First-principles data

crystal	symmetry	theory	mass density [g/cc]	energy relative to the most stable decomposition products [meV per atom]	cohesive energy per atom [eV/atom]
ScMoB$_4$	Pbam, No. 55	r2SCAN meta-GGA	5.17	121	6.39